Computed values

W3O8 [Cmmm] | HSE06 hybrid DFT | theoretical band gap 0.00 eV
Na6RbSbO6 [R-3m, #166] | HSE06 hybrid DFT | theoretical band gap 3.49 eV
CsAuS3 [C2/c] | HSE06 hybrid DFT | theoretical band gap 2.90 eV
AlCl3 (aluminum chloride) [R-3, #148] | r2SCAN+rVV10 | theoretical band gap 6.02 eV
PaCuSe3 [Cmcm, #63] | HSE06 hybrid DFT | theoretical band gap 0.57 eV
RhSi3As2 [P1, #1] | r2SCAN meta-GGA | theoretical band gap 0.56 eV
Ba2AgIn7 [P-4m2] | r2SCAN meta-GGA | theoretical band gap 0.00 eV
ZrAg3TlTe4 [P-43m, #215] | HSE06 hybrid DFT | theoretical band gap 2.23 eV
Au3Sc [I4/mmm, #139] | HSE06 hybrid DFT | theoretical band gap 0.00 eV
CrAlPt2O8 [Immm, #71] | HSE06 hybrid DFT | theoretical band gap 0.00 eV
gibbsite Al(OH)3 [P21/c] | r2SCAN+rVV10 | theoretical band gap 6.05 eV
GaNiAg2F8 [P2/m, #10] | r2SCAN+U | theoretical band gap 0.11 eV
VNa6F8 [Fm-3m, #225] | HSE06 hybrid DFT | theoretical band gap 3.13 eV
C20H22F4I2N4O2 [P-1, #2] | HSE06 hybrid DFT | theoretical band gap 4.13 eV
Ca2Au3In4 [Pnma] | r2SCAN meta-GGA | theoretical band gap 0.00 eV
SiTeI [C2/m] | r2SCAN+rVV10 | theoretical band gap 1.41 eV
Ba2Ni3Ga5 [Ibam] | r2SCAN meta-GGA | theoretical band gap 0.00 eV
ErCuAs2 [P4/nmm] | r2SCAN meta-GGA (remark: 4f levels left out) | theoretical band gap 0.00 eV
La3Ba2S6 [C2/m, #12] | r2SCAN+rVV10 | theoretical band gap 0.00 eV
InTlO3 [R-3, #148] | HSE06 hybrid DFT | theoretical band gap 1.23 eV
Ag6MnMg5 [Immm, #71] | r2SCAN meta-GGA | theoretical band gap 0.00 eV
CuFr5O2Se [P4/mmm, #123] | HSE06 hybrid DFT | theoretical band gap 1.53 eV
K6H2ICl3 [C2/m, #12] | HSE06 hybrid DFT | theoretical band gap 4.69 eV
PbC4O4 (lead squarate) [I4_1/amd, #141] | HSE06 hybrid DFT | theoretical band gap 4.37 eV